compound, case, method, remark, result
amorphous HfO₂ with 6.7 OH per 100 Å² of surface, "reaction O-[C3H9Si]* + InCp → O-In* + [C3H9Si]C5H5 (InCp = (cyclopentadienyl)indium) at a full inhibitor layer of (dimethylamino)trimethylsilane (bound by SiMe3(NMe2) + H* → SiC3H9* + C2H7N; 2.5 per nm²), supercell area 1.19 nm², p_gas = 10 Pa", transition-state theory on HSE06-D3(BJ)//r2SCAN+rVV10, "not checked against measurements; a higher saddle may lie on the way; from a constrained structure, not a true saddle; one patch of a glass that a learned potential made; with estimated vibrations", log10 of the rate constant of the reaction from the adsorbed state in s⁻¹ (250 °C) -14.0
clean TiN(100), "reaction [C4H7O]* + MoO2Cl2 → Cl* + [C4H7O]MoO2Cl* at a full inhibitor layer of butanal (bound by butanal → C4H7O* + ½ H2; 5.6 per nm²), supercell area 1.78 nm², p_gas = 10 Pa", transition-state theory on r2SCAN+rVV10, "not checked against measurements; from a constrained structure, not a true saddle; the top may be a constrained point on the way into the layer; with estimated vibrations", log10 of the prefactor of the reaction from the adsorbed state in s⁻¹ (400 °C) 10.9; log10 of the rate constant of the reaction from the adsorbed state in s⁻¹ (400 °C) 3.4; log10 of the reverse rate constant in s⁻¹ (400 °C) -2.7; log10 of the reaction probability per collision (400 °C) -9.7
amorphous SiO2 with 4.1 OH per nm², "reaction O-[C10H23Si]* + Ru(EtCp)2 → O-Ru(EtCp)* + [C10H23Si]EtCp (Ru(EtCp)2 = bis(ethylcyclopentadienyl)ruthenium) at a full inhibitor layer of (dimethylamino)dimethyl(octyl)silane (bound by SiMe2(nOct)(NMe2) + H* → SiC10H23* + C2H7N; 2.8 per nm²), 1.45 nm² cell, gas at 10 Pa", transition-state theory on rev-vdW-DF2//r2SCAN+rVV10, "not checked against measurements; a structure isn't fully relaxed; from a constrained structure, not a true saddle; one patch of a glass that a learned potential made; the slab has a lower form; with estimated vibrations", Arrhenius activation energy of the reaction from the adsorbed state (250 °C) 5.62 eV; log10 of the rate constant of the reaction from the adsorbed state in s⁻¹ (250 °C) -43.0; log10 of the reaction probability per collision (250 °C) -52.3